{"compound": "half-Heusler ZrCoSb", "method": "DFT-LDA", "effective mass of electrons [m_0]": 1.65}
{"compound": "Cs2AgSbCl6 double perovskite", "system": "+3.6% shear deformation between [110] and [001]", "method": "BLYP", "remark": "doubtful", "effective mass of electrons [m_0]": 0.37}
{"compound": "monoclinic ordered Mo0.5W0.5S2", "space_group": "C2/m, No. 12", "system": "(100) biaxial strain, ε = -1%", "method": "PBE+D3(BJ)", "remark": "doubtful", "effective mass of electrons [m_0]": 0.53}
{"compound": "GaB3N2P2", "space_group": "Pmm2", "system": "at 2 GPa", "method": "optB86b-vdW", "effective mass of electrons [m_0]": 0.48}
{"compound": "monoclinic Al4P2AsSb", "space_group": "Cm, No. 8", "method": "DFT (PBE)", "remark": "doubtful", "effective mass of electrons [m_0]": 0.32}
{"compound": "hexagonal InGaO3", "space_group": "P63/mmc, No. 194", "system": "+3% [0001] uniaxial strain, lateral dimensions fixed", "method": "DFT (PBEsol)", "effective mass of electrons [m_0]": 0.18}
{"compound": "orthorhombic Sr3AlAs3", "space_group": "Cmce, No. 64", "system": "-3% strain applied along the [100] axis", "method": "DFT (r2SCAN)", "effective mass of electrons [m_0]": 0.50}
{"compound": "monoclinic ZnCdIn4Se8", "space_group": "C2, No. 5", "method": "DFT (r2SCAN)", "effective mass of electrons [m_0]": 0.15}
{"compound": "monoclinic ordered Si0.5Ge0.5O2", "space_group": "P21, No. 4", "system": "(001) biaxial strain, ε = +3%", "method": "PW91", "effective mass of electrons [m_0]": 0.69}
{"compound": "HgI2", "system": "sheet", "method": "DFT (PBE)", "effective mass of electrons [m_0]": 0.46}
{"compound": "Al4P3As", "space_group": "Amm2", "method": "DFT (r2SCAN)", "effective mass of electrons [m_0]": 0.31}
{"compound": "orthorhombic Ag2PbGeO4", "space_group": "Ama2, No. 40", "method": "DFT (r2SCAN)", "effective mass of electrons [m_0]": 0.98}
{"compound": "cubic ordered GaAs0.75P0.25", "space_group": "P-43m, No. 215", "method": "DFT (r2SCAN)", "effective mass of electrons [m_0]": 0.07, "measured": "GaAs0.75P0.25 (alloy, F-43m): electron mass 0.15 m_e (5.7e+18 carriers per cm³, 300 K, n-type, reflectivity and Faraday rotation)"}
{"compound": "monoclinic Mg2CdZnSe4", "space_group": "Pm, No. 6", "method": "DFT (PBE)", "effective mass of electrons [m_0]": 0.14}
{"compound": "monoclinic InGa3Al2N6", "space_group": "Cm, No. 8", "system": "+2% [100] uniaxial strain, lateral dimensions fixed", "method": "DFT (PBEsol)", "effective mass of electrons [m_0]": 0.18}
{"compound": "ScGa3Al2N6", "space_group": "Cm", "method": "optB88-vdW", "effective mass of electrons [m_0]": 0.24}
{"compound": "4H-SiC", "space_group": "P63mc, No. 186", "system": "+1% strain applied along the [0001] axis", "method": "DFT (r2SCAN)", "effective mass of electrons [m_0]": 0.35, "measured": "unstrained SiC (4H, P63mc): electron mass 0.36 m_e (300 K)"}
{"compound": "monoclinic Pb6SSe3Te2", "space_group": "Pm, No. 6", "system": "+1.5% strain applied along the [001] axis", "method": "DFT (PBEsol)", "remark": "doubtful: the gap is so narrow that the bands may be inverted", "effective mass of electrons [m_0]": 0.12}
{"compound": "Li2ScBiS4", "space_group": "C2/m", "method": "MS2", "effective mass of electrons [m_0]": 0.98}
{"compound": "monoclinic In3Ga2AlN6", "space_group": "Cm, No. 8", "system": "-1% strain applied along the [001] axis", "method": "DFT (PBE)", "effective mass of electrons [m_0]": 0.09}
{"compound": "goethite (HFeO2)", "system": "(010) biaxial strain, ε = +2%", "method": "PBEsol+U", "remark": "doubtful", "effective mass of electrons [m_0]": 2.91}
{"compound": "monoclinic K6Si2O7", "space_group": "P21/c, No. 14", "system": "+2.4% [010] uniaxial strain, lateral dimensions fixed", "method": "DFT-LDA", "effective mass of electrons [m_0]": 0.47}
{"compound": "CsRbCd2F6", "space_group": "Fm-3m", "system": "+2% uniaxial strain along [111], other dimensions held", "method": "mBJ", "effective mass of electrons [m_0]": 0.56}
{"compound": "Cu2ZnSnS3Se", "space_group": "C2", "method": "r2SCAN+D3(BJ)", "effective mass of electrons [m_0]": 0.09}
{"compound": "tetragonal Ba2MgCl4I2", "space_group": "I4/mmm, No. 139", "method": "DFT (PBEsol)", "remark": "doubtful", "effective mass of electrons [m_0]": 0.42}
{"compound": "rhombohedral K2TaNbO6", "space_group": "R3m, No. 160", "system": "under an applied pressure of 4 GPa", "method": "DFT (PBEsol)", "effective mass of electrons [m_0]": 0.42}
{"compound": "cubic K2TaSbO6", "space_group": "Fm-3m, No. 225", "method": "DFT (PBE)", "effective mass of electrons [m_0]": 0.34}
{"compound": "GaAlN2", "space_group": "Pm", "system": "-1.2% biaxial strain in the (010) plane", "method": "DFT (PBEsol)", "effective mass of electrons [m_0]": 0.25}
{"compound": "ZnCdGa4Se8", "space_group": "C2", "system": "on the lattice of ZnCdAl4Se8", "method": "r2SCAN+rVV10", "effective mass of electrons [m_0]": 0.16}
{"compound": "CuBiAsCl", "space_group": "P3m1", "method": "DFT-LDA", "effective mass of electrons [m_0]": 0.40}
{"compound": "SiO2", "space_group": "Pna21", "system": "+0.75% shear strain between [100] and [010]", "method": "optB88-vdW", "effective mass of electrons [m_0]": 0.55, "measured": "SiO2 (amorphous): electron mass 0.5 m_e (film, tunnelling effective mass, thermally grown thin oxide, Fowler-Nordheim tunnelling)"}
{"compound": "monoclinic GaAl3PAs3", "space_group": "Cm, No. 8", "method": "SCAN", "remark": "doubtful", "effective mass of electrons [m_0]": 0.28}